DFT results

[GGA-PBE] monoclinic InGaO3 (space group C2/m), at 2.5 GPa (remark: doubtful): orientationally averaged effective hole mass (harmonic average) = 1.963 m₀
[GGA-PBE] CrB-type yttrium monosilicide: cell volume per atom = 22 Å³/atom
[GGA-PBE] HfW2N3 (space group P-3m1): electronic DOS in a window of about ±0.2 eV centered on the Fermi energy = 0.417 states/eV per atom
[PBEsol+D3(BJ)] β-MgAg, at the lattice parameters of AgCd: computed band gap = 0.0 eV [measured: unstrained MgAg (Pm-3m): band gap 0 eV (metallic, no gap)]
[GGA-PBEsol] tetragonal hafnium oxide, +2% strain along the [001] axis, no transverse cell relaxation (remark: without LO-TO splitting): maximum zone-center phonon frequency (no LO-TO splitting) = 665 1/cm [measured: unstrained HfO2 (monoclinic, P21/c): highest zone-centre phonon 774 cm⁻¹ (highest Raman-active mode, Raman spectroscopy)]
[GGA-PBEsol] Ge₅Si₃ (space group Cm, monoclinic) (remark: doubtful): average electron effective mass = 0.13 m₀
[HSE] ZrCe₃O₈ (space group C2/m, monoclinic): computed band gap = 3.7 eV
[GGA-PBEsol] TaSc₃O₇ (space group C222₁, orthorhombic): cell volume per atom = 12 Å³/atom